HSE12s run on ScNiSi in P-62m finished: calculated Eg = 0.0 eV